{"compound": "clean Si(001)-(2×1) surface", "system": "band of the bend of SiH bonded to two Cl and Ge (the lower in wavenumber of 2 such; one mode per cell) at the reacting site after the step SiH2Cl2(g) → SiHCl2* + H* (at the two atoms of one dimer (bare Ge and bare Ge)), 2.4 nm² cell", "method": "DFT (PBEsol)", "remark": "the product may have lower forms", "harmonic wavenumber [cm-1]": 696}
{"compound": "OH-terminated amorphous SiO2 (4.1 OH nm⁻²)", "system": "band of the antisymmetric C-H stretch of CH3 bonded to N (the higher in wavenumber of 2 such; 4 modes per cell) at the reacting site before the step O-H* + O-Hf(C5H5)(NMe2)2* → (O)2Hf(C5H5)(NMe2)* + HNMe2 (earlier: HfCp(NMe2)3 binds at O-H and loses NMe2 as HNMe2), 1.5 nm² cell", "method": "r2SCAN+rVV10", "remark": "such values missed their lab check in r2SCAN+rVV10; one small patch, and a learned potential made the glass", "harmonic wavenumber (intensity-weighted mean) [cm-1]": 3064, "anharmonic wavenumber (Morse estimate) [cm-1]": 2931, "harmonic wavenumber with D in place of H [cm-1]": 2268}